{"compound": "wurtzite zinc oxide", "space_group": "P63mc, #186", "system": "(Li(i)–Ag(Zn)) defect complex, most favourable atomic arrangement for each defect charge", "method": "DD-r²SCAN", "remark": "not checked against measurements", "relaxation volume at charge +1, Fermi level at the top of the valence band [Å3]": 11.6, "defect relaxation volume in charge state +1 at EF = E_CBM [Å3]": 14.1, "biaxial strain coefficient of the formation energy ((001) plane, tensile strain positive) in charge state +1, Fermi energy at the valence-band maximum [meV/%]": -83, "rate of change of the formation energy with uniaxial-stress tensile strain along [100], q = +1, Fermi energy at the valence band edge, lowest value over orientations [meV/%]": -41, "maximum strain derivative of the defect formation energy over orientations, uniaxial tension along [100], charge state +1, Fermi level at the VBM [meV/%]": -13}
{"compound": "HZO", "space_group": "Pc, #7", "system": "Rh(Hf), polar orthorhombic phase, Hf and Zr in alternate (001) planes, charge -2, spin 1/2, about C1 symmetry, nucleus: O with 2 Zr at 1.96 to 2.05 Å and 1 Rh at 2.26 Å, 2.26 Å from the atom with the most spin", "method": "HSE06", "p contribution to the site's PAW-sphere spin magnetisation [electrons]": 0.068}
{"compound": "dual cation-doped m-Hf0.5Zr0.5O2 (P21/c) with La on 12.5% and Ti on 6.25% of cation sites and charge-compensating vacancies on 3.12% of O sites", "system": "σ = 0, single SQS configuration, Hf13Zr13La4Ti2O62", "method": "LDA", "remark": "not checked against measurements", "tr(ε∞)/3": 5.20}
{"compound": "aqueous [TiCl(OH)4(H2O)]⁻,H⁺/[TiCl(OH)3(H2O)2]⁻ couple (one e⁻)", "method": "PBE0-D3(BJ)/SMD//B3LYP-D4 with 12 explicit outer waters", "remark": "the method's mean absolute error on like measurements is 0.19 V", "standard potential E° vs. SHE [V]": -0.15}